amorphous InGaZnO₄ with a surface OH density of 6.9 nm⁻², surface In atom (bonded to 4 O, and to Cl of the adsorbate; 1.3 Å below the adsorbate-free surface's top heavy atom) beside reacted HCl (split into Cl (on In) and H (on O)), coverage 0.86 per nm²; PBEsol ΔSCF on r2SCAN+rVV10 geometries (remark: its lab check passed, but had no case like this; one small patch, and a learned potential made the glass; the surface is metastable, as it has a lower form; its calibration, in a metal, may not carry over; other products may be lower); E_B(In 3d5/2) (adsorbate-free surface E_vac = 0, calibrated to one experimental line) 449.49 eV